{"formula": "monoclinic Pb4SnS4Se", "sg": "C2, no. 5", "case": "Sb substitutional on Sn (Sb(Sn)), 1 in 5", "xc": "hybrid DFT (HSE06)", "computed E_LUMO − E_HOMO [eV]": 0.000}
{"formula": "tetragonal Rh2CuAl", "sg": "P4/mmm, no. 123", "case": "neutral Al-on-Rh antisite defect (Al(Rh)), 32-atom cell", "xc": "DFT (r2SCAN)", "DOS within ~0.4 eV of EF [states/eV per atom]": 0.664}
{"formula": "hexagonal SrAg2Al3", "sg": "P6/mmm, no. 191", "case": "Au substitutional on Ag (Au(Ag)), 1 in 12", "xc": "DFT (LDA)", "remark": "doubtful: it includes the strain energy of another functional's geometry", "ΔE_sub [eV]": -0.8}
{"formula": "tetragonal Tl5Br4I", "sg": "I4/mmm, no. 139", "xc": "BEEF-vdW", "remark": "doubtful: it includes the strain energy of another functional's geometry", "ΔEf [eV atom⁻¹]": -1.0}